DFT results

formula; symmetry; functional; hole effective mass (harmonic mean over directions) [m0]; mixing energy relative to Cs4Ag2PAs and Rb4Ag2PAs in the Amm2 structure [meV/atom]
CsRb3Ag2PAs; Pm; r2SCAN meta-GGA; 1.867; 5.664